Calculated properties

Q: What does AM05 give for B₂PAs (P4̄m2, #115) (P = 12 GPa)?
A: The computed E_g (direct) is 1.151 eV.

Q: What does PET-OMat-S (machine-learned potential) give for Ag2Cu2Al7In (Fmm2)?
A: The formation energy per atom is -0.06 eV per atom.

Q: What does DFT-LDA give for Cd3In (Pm-3m)?
A: The density of electronic states g(E) within roughly 0.2 eV on either side of the Fermi level is 0.306 states/eV per atom and the average band velocity magnitude at E_F is 14.09 10⁵ m/s.

Task: estimate the GGA-PBEsol result for MoV₃ (P4/mmm, #123).
Answer: resistivity ρ at 300 K 18.4 micro-ohm cm

Task: estimate the PBEsol0 result for VZrI₆ (P3̄1m, #162) (remark: not the ground state).
Answer: computed VBM–CBM gap 2.21 eV

Task: estimate the GGA-PBEsol result for aluminum telluride (Cc, #9) (P = 0.5 GPa).
Answer: atomic volume 30.5 Å3/atom

Q: What does GGA-PBEsol give for InAlP2 (I-42d) (-1.5% biaxial strain in the (001) plane)?
A: The atomic volume is 22.4 Å3/atom.

Task: estimate the PET-OMAD-S (machine-learned potential) result for In3Ga3PAs5 (Pmm2).
Answer: atomic volume 24.9 Å3/atom

Q: What does GGA-PBEsol give for K3AlP2 (Ibam) (+2.4% biaxial strain in the (001) plane, other dimensions held) (remark: without LO-TO splitting)?
A: The highest-frequency Γ mode without LO–TO splitting is 362 1/cm.

Task: estimate the PET-OMat-S+D3(BJ) (machine-learned potential) result for Hg5S2Se2Te (R3m).
Answer: polycrystalline shear modulus in the Voigt-Reuss-Hill approximation 12.84 GPa, Hill-averaged Young's modulus 35.30 GPa, elastic constant C11 63.57 GPa, elastic constant C12 39.52 GPa, elastic constant C13 34.33 GPa and elastic constant C33 78.98 GPa

Q: What does PBEsol+D3(BJ) give for Hg₃MgS₂Te₂ (R3m, #160) (ε_biax = +2% in the (0001) plane)?
A: The strain-induced change in total energy is 5.281 meV per atom and the average of the two in-plane principal stresses (tension taken as positive) is 1.512 GPa.

Q: What does optB86b-vdW give for B₂NP (P4̄m2, #115) (P = 8 GPa)?
A: The computed VBM–CBM gap is 0.48 eV.